[transition-state theory on rev-vdW-DF2//r2SCAN+rVV10 (no better than guessing on published processes)] pair of bare Co(0001) and, as its reference, amorphous SiO₂ with 4.1 OH/nm², initial uptake of (benzene)(1,3-cyclohexadiene)ruthenium with no inhibitor, precursor at 10 Pa (remark: this method missed its lab check on sticking probabilities; first steps on ideal surfaces, not a film's selectivity; one patch of a glass that a learned potential made; the limits are for a further step that takes 1 s or no time; the slab has a lower form; this approach missed its lab check on selectivity; uptake on Co(0001) may be too high; uptake on SiO2 may be too low): lower limit of log10 of the uptake-rate ratio Co(0001)/SiO₂ at 150 °C = 2.7, lower limit of log10 of the uptake-rate ratio Co(0001)/SiO₂ at 250 °C = 3.2, lower limit of log10 of the uptake-rate ratio Co(0001)/SiO₂ at 350 °C = 3.6, upper end of the range of log10(rate on Co(0001) / rate on SiO₂) for uptake at 150 °C = 6.0, upper end of the range of log10(rate on Co(0001) / rate on SiO₂) for uptake at 250 °C = 8.6, upper end of the range of log10(rate on Co(0001) / rate on SiO₂) for uptake at 350 °C = 10.3